First-principles data

With rVV10, we obtain for a Ni dopant on a Hg site in cinnabar-type mercury selenide (P3₂21, No. 154) (on 1 of 12 sublattice sites) a calculated gap between filled and empty levels of 0.039 eV. With PET-MAD-S 1.6 (machine-learned potential), we obtain for a neutral missing Al atom (next to 2 As and 2 Sb) in ordered In₀.₂₅Al₀.₇₅As₀.₅Sb₀.₅ (P4̄m2, No. 115) (32-site supercell, all Δμ = 0 relative to the elemental phases) a defect formation energy of 3.26 eV. Calculations on the (100) surface of HfZrSn (Pnma) (11.7 Å film) with GAM yield a work function of 3.54 eV. With HSE06, we obtain for the (112̄0) surface of Zr₂Nb₂C₃ (R3̄m, No. 166) (4.8 Å thick film) a calculated band gap of 0.00 eV. With r2SCAN, we obtain for a (001) film of TaSn (about 11 Å thick, with Pb for the outermost Sn) a work function of 3.98 eV. With EAM (force field), we obtain for Ta₅Mo₂ (C2/m, No. 12) a lowest optical phonon at the zone centre (negative if imaginary) of 82.65 cm⁻¹. Calculations on the (100) surface of Ru₂Ir₃Co₂ (C2/m, No. 12) (13.0 Å thick film) with r2SCAN yield a density of states within about 0.2 eV of the Fermi level of 1.072 states/eV per atom, a spin polarisation near the Fermi level of -16.60 % and a largest spin moment on one atom of 2.066 μB. Calculations on the (100) surface of GaAl₂BN₄ (I4̄, No. 82) (10.6 Å thick film) with r2SCAN (remark: doubtful: a missing or small moment may come from starting with too little spin, or none) yield an electron affinity of 5.88 eV. Calculations on HfZrCN (P4mm, No. 99) with MS-B86bl yield a density of states within about 0.4 eV of the Fermi level of 0.231 states/eV per atom. Calculations on the (100) surface of YTe₂ (P4/nmm, No. 129) (19.7 Å thick film) with r2SCAN yield a work function of 5.42 eV. Calculations on the (112̄0) surface of BaIr (P6₃/mmc, No. 194) (5.3 Å thick film) with r2SCAN yield a mean distance to the nearest neighbour of 2.786 Å, a distance between the film's outermost nuclei of 3.496 Å and a shortest distance between two atoms of 2.422 Å. With r2SCAN, we obtain for Zr₁₀Mo₁₀B₂C₁₃ (P1, No. 1) (intermediate defect pair) a lattice constant a of 7.338 Å, a lattice constant b of 8.100 Å, a lattice constant c of 8.463 Å and a shortest distance between the two B atoms of 4.203 Å. Calculations on the (112̄0) surface of Pd₂AgCuIn (R3m, No. 160) (8.7 Å thick film) with HSE06 (remark: doubtful: it includes the strain energy of another functional's geometry) yield a surface energy of 0.55 J/m². With HSE12, we obtain for a two-dimensional structure of TiSnSe₄ (C2/m, No. 12) (2 layers thick) a calculated band gap of 0.00 eV. With vdW-DF-cx, we obtain for the (100) surface of HfCoSi₃ (Cmmm, No. 65) (5.7 Å thick film) (remark: doubtful: it includes the strain energy of another functional's geometry) a surface energy of 2.19 J/m². Calculations on Ag2S3 (Fdd2) with r2SCAN yield a lattice constant a of 12.29 Å, a lattice constant b of 16.59 Å, a lattice constant c of 4.636 Å, a density of 4.385 g/cm³, a mean distance to the nearest neighbour of 2.237 Å and a shortest distance between two atoms of 2.085 Å. With HSE06, we obtain for a neutral missing Se atom (next to 4 Ni) in Ni₅GaSe₈ (I4̄m2, No. 119) (28-site supercell, all Δμ = 0 relative to the elemental phases) (remark: doubtful: it includes the strain energy of another functional's geometry) a defect formation energy of 0.81 eV. Calculations on an Ir dopant on a Pt site (next to 4 Ge, 3 Pd and 3 Pt) in PdPt₂NiGe₂ (P3m1, No. 156) (on 1 of 12 sublattice sites) with PBEsol yield a density of states within about 0.4 eV of the Fermi level of 0.380 states/eV per atom. Calculations on a Cu dopant on an Au site (6-fold site) in Ba₂Pt₅Au₅ (Pmmm, No. 47) (on 1 of 10 sublattice sites) with r2SCAN yield a substitution energy of 0.17 eV. With r2SCAN, we obtain for Ba2Pd3As3 (Immm) a lattice constant a of 4.461 Å, a lattice constant b of 4.517 Å and a lattice constant c of 36.21 Å. Calculations on the (110) surface of full-Heusler TiFe₂Si (8.0 Å thick film) with PBEsol yield a surface energy of 2.96 J/m². With r2SCAN+D4, we obtain for the (010) surface of Ga₃Al₂N₂P₃ (Cm, No. 8) (3.6 Å thick film) a surface energy of 0.85 J/m². Calculations on a neutral H interstitial defect in BaRuSbO₆ (P312, No. 149) (27-atom host supercell) with r2SCAN yield a largest shift of a host atom of 0.234 Å. With PBEsol, we obtain for a (100) film of Cr5Mn (about 13 Å thick ({100} on the underlying cubic axes), with Ti for the outermost Cr) a work function of 4.21 eV. With HSE12s, we obtain for the (110) surface of ordered Hf₀.₅Zr₀.₅O₂ (I4₁/amd, No. 141) (7.1 Å thick film) an electron affinity of 1.44 eV. With rVV10, we obtain for a two-dimensional structure of NpOI (P4/nmm, No. 129) (3 layers thick) (remark: doubtful) a density of states within about 0.2 eV of the Fermi level of 1.280 states/eV per atom and a spin polarisation near the Fermi level of 100 %. With HLE17, we obtain for Ca₂Rh₃Zn (R3̄m, No. 166) a density of states within about 0.4 eV of the Fermi level of 0.651 states/eV per atom. Calculations on a two-dimensional structure of HfTeSe₄ with HSE06 yield a calculated widest gap near the Fermi level of 1.532 eV and a calculated gap between filled and empty levels of 1.532 eV. With r2SCAN-L, we obtain for the (010) surface of CoNiB (Fdd2, No. 43) (9.2 Å thick film) (remark: doubtful: it includes the strain energy of another functional's geometry) a surface energy of 2.35 J/m². With HSE06+D3, we obtain for a two-dimensional structure of Li₂PtBr₆ (P3̄1m, No. 162) (2 layers thick) an ionization potential of 7.88 eV. Calculations on InBN2 (I-42d) with SevenNet-0+D3(BJ) (machine-learned potential) (remark: without LO-TO splitting) yield a top optical phonon of 804 cm⁻¹. With r2SCAN, we obtain for a Mo dopant on a W site in Nb₂WTiSi₄ (Pmm2, No. 25) (on 1 of 4 sublattice sites) a lattice constant a of 3.246 Å, a lattice constant b of 7.824 Å, a lattice constant c of 4.838 Å, a mean distance from the doped site to its 12 nearest neighbours of 2.807 Å and a change in volume per atom of 0.003 %.